When AlAg3La in I4mm, No. 107 is calculated with r²SCAN, the a is 4.401 Å and the length of lattice vector c is 11.35 Å.

We ran HSE12 on a B-for-C substitution (BC) (site 2 of 2) in MoTiC in R3m, No. 160 (1 out of 8) and found that its N(E) within ~0.4 eV of E_F is 0.443 states/eV per atom.

When the half-Heusler PtLuSb(110) surface (11.4 Å slab) is calculated with HISS, the calculated minimum direct band gap is 0.186 eV.

We ran GGA-PBEsol on MoHfO4 in Cmmm, No. 65 and found that its N(E) within ~0.2 eV of E_F is 0.339 states/eV per atom, its degree of spin polarisation around E_F is 98.81 % and its maximum local spin moment is 1.252 Bohr magnetons.

When a neutral Cu-on-Sn antisite (CuSn) (site 1 of 2) in Sn2NiCu3Ag2 in Pmm2, No. 25 (32-atom simulation cell, with respect to the elemental phases) is calculated with vdW-DF2 (remark: doubtful: it includes the strain energy of another functional's geometry), the defect formation energy is -0.98 eV.

When an Ag-for-In substitution (AgIn) in BiIn2Ti5 in I4/mmm, No. 139 (1 out of 8) is calculated with r²SCAN, the a is 4.190 Å, the length of lattice vector c is 16.99 Å, the doped-site bond distance d_avg, averaged over the 12 nearest neighbours is 2.966 Å and the relative change in volume per atom is -0.620 %.

When a neutral Co-site vacancy (VCo) in Al4CuNiCo2 in P4/mmm, No. 123 (32-atom simulation cell, with respect to the elemental phases) is calculated with GGA-PBEsol, the defect formation energy is 0.97 eV.

When Pd4Fe2SeS3 in Cm, No. 8 is calculated with PET-OMat-S (machine-learned potential), the mean atomic volume is 15.0 Å3/atom.